Computed values

According to r2SCAN, an O atom (bonded to 2 In and 1 Ga; 2.64 Å from the defect) at interstitial H (charge +1; as a hydroxyl; nearest metals Zn at 2.6 Å, Zn at 2.6 Å, Zn at 2.7 Å, In at 2.9 Å and Ga at 3.1 Å) in amorphous InGaZnO4 (cooled at 270 K/ps) (remark: such values missed their lab check; a learned potential made the glass) has a C_Q (e²qQ/h) of ¹⁷O of 5.03 MHz and an EFG tensor asymmetry of 0.80.